Calculated properties

With r2SCAN meta-GGA, we obtain for La15TcO15Se4S8F [Pm] (remark: the magnetic order is undecided) a magnetization M of 0.11 Bohr magnetons per atom.

With r2SCAN meta-GGA, we obtain for ordered K0.25Na0.75PdP2 [P-1] a magnetization M of 0.00 Bohr magnetons per atom.